DFT results

Ti7MoN8 (Cmmm) was studied in DFT-r2SCAN, where its formation energy from the elements equals -1.7 eV per atom. PbRh₄O₈ (R3̄m) was studied in DFT-r2SCAN, where its ρ equals 6.63 g/cm^3, its formation energy ΔE_cp relative to the most competing phases equals 97 meV per atom, its energy of cohesion equals 4.55 eV per atom and its electronic density of states at the Fermi level N(E_F) equals 0.37 per eV per atom. Measurements on MgTe (phase not stated) find a cohesive energy of 571 kJ/mol (heats of formation). Measurements on MgTe (wurtzite, P63mc) find a density of 3.86 g/cm³ (calculated (X-ray) density). Within r²SCAN+rVV10, NiAs-type MgTe is found to have a ρ of 4.85 g/cm^3 and an energy of cohesion of 3.17 eV per atom. Be2AsI (I-42d) was studied in DFT-r2SCAN, where its ρ equals 4.35 g/cm^3, its formation energy ΔE_cp relative to the most competing phases equals 95 meV per atom and its energy of cohesion equals 3.20 eV per atom. When AgF (Fm-3m) is measured, the density is 7.076 g/cm³ (rock salt (B1)) and the cohesive energy is 571 kJ/mol (heats of formation). B1 AgF was studied in DFT-r2SCAN, where its ρ equals 7.07 g/cm^3, its formation energy ΔE_cp relative to the most competing phases equals 20 meV per atom, its energy of cohesion equals 3.00 eV per atom and its electronic density of states at the Fermi level N(E_F) equals 0.05 per eV per atom. Within r²SCAN+rVV10, CsMgScSe₂S (Cmcm) is found to have a ρ of 3.94 g/cm^3, a formation energy ΔE_cp relative to the most competing phases of 27 meV per atom and an energy of cohesion of 4.33 eV per atom. Within r²SCAN+D4, Y₂Cu₂O₂(OH)SeS (R3̄m) is found to have an elastic shear modulus of 36 GPa and a modulus of elasticity of 95 GPa. Within DFT-PBEsol, AlTi₆O₃ (P6₃/mmc) is found to have an elastic shear modulus of 114 GPa and a modulus of elasticity of 283 GPa. an Y₂C₂Te(112̄) slab (C2/m) was studied in DFT-r2SCAN, where its surface energy per unit area equals 0.6 J/m2. a Cd₂GeS₄(112) slab (I4̄) was studied in HSE06, as a correction to r²SCAN+rVV10 (remark: from the mean of two faces 0.5 eV apart), where its HSE06 depth of the valence band maximum below the vacuum level equals 7.22 eV and its depth of the HSE06 conduction band minimum below the vacuum level equals 4.32 eV. GdCuHg₆Zn₈Se₈S₈ (Cm) was studied in r²SCAN+rVV10 (remark: the magnetic order is undecided), where its magnetization M equals 0.2 μ_B/atom. Within PBEsol, at the ground state's structure, CaLuYO₄ (Pnma) is found to have an estimated depth of the Ce³⁺ 5d level below the conduction band edge of 0.19 eV.